gas-phase ion-pair formation e⁻ + SnMe3(O2CH) → SnMe2(O2CH)⁺ + CH3⁻ + e⁻ by ωB97M-V//ωB97X-D3(BJ) (remark: not checked against measurements) → thermochemical threshold energy at 0 K 9.07 eV
amorphous In-Ga-Zn oxide (In:Ga:Zn = 1:1:4), O atom (bonded to 1 Ga and 2 Zn; 2.07 Å from the defect) at interstitial H (charge +1; as a hydroxyl; nearest metals Zn at 2.5 Å, Zn at 2.5 Å, In at 2.6 Å, Zn at 2.7 Å and In at 2.7 Å) by LAK on r2SCAN geometries (remark: such values missed their lab check; a learned potential made the glass; includes a lasting rearrangement of the glass) → quadrupole coupling C_Q of ¹⁷O 3.57 MHz
non-crystalline In-Zn oxide of metal composition In:Zn = 5:1, O atom (neighbours In at 2.07 Å (which has 6 O), In at 2.07 Å (6 O), In at 2.15 Å (6 O)), undefected host, quenched structure no. 2 by r²SCAN (remark: not checked against measurements; a learned potential made the glass) → initial-state O 1s binding-energy shift (relative to its element's mean in the defect-free film) -0.23 eV
H-terminated Ge(110) except at the reaction site, reaction SiCl2(g) → SiCl2* (addition to dangling bonds; the Si atom bridges the two sites) at two bonded surface atoms (bare Ge and bare Ge), periodic surface cell, 1.36 nm² by r2SCAN+rVV10 → zero-point correction to the reaction energy (from the separated reactants to the product) 0.07 eV
a single Cu adatom on Cu(100) with Mo in a quarter of its top layer by transition-state theory on r2SCAN+rVV10 with PBEsol's prefactor (remark: not checked against measurements; the added element's arrangement is assumed) → rate per path of hopping in the easiest direction (25 °C) 1100 s⁻¹, rate per path of hopping in the easiest direction (100 °C) 88000 s⁻¹, rate per path of hopping in the easiest direction (250 °C) 1.4e+07 s⁻¹, rate per path of hopping in the easiest direction (400 °C) 2.2e+08 s⁻¹
amorphous InGaZnO4, In atom (bonded to 6 O; 2.65 Å from the defect) at an O vacancy holding two H (charge +2; as one H on metal and a hydroxyl; the missing O was bonded to 3 In and 1 Zn; nearest metals In at 1.8 Å, Zn at 2.0 Å, In at 2.4 Å, In at 2.6 Å and Ga at 3.5 Å) by LAK on r2SCAN geometries (remark: such values missed their lab check, which had only other elements; a learned potential made the glass; includes a lasting rearrangement of the glass) → quadrupole coupling C_Q of ¹¹⁵In -397 MHz
gas-phase reaction B(OtBu)3 → B(OtBu)2 + OtBu by CCSD(T)//PBE0-D3(BJ) (remark: not checked against measurements) → bond dissociation enthalpy at 298 K 561.3 kJ/mol
pair of neutral Fe and Lu atoms in vacuum, most stable electronic state found, plus sign indicates excess positive charge on the Lu side by scalar-relativistic r2SCAN → dipole moment (0.3 Å apart) 0.00 D, dipole moment (0.35 Å apart) 0.67 D, dipole moment (0.4 Å apart) 0.15 D, dipole moment (0.45 Å apart) -1.80 D, dipole moment (0.5 Å apart) 0.19 D, dipole moment (0.6 Å apart) 0.81 D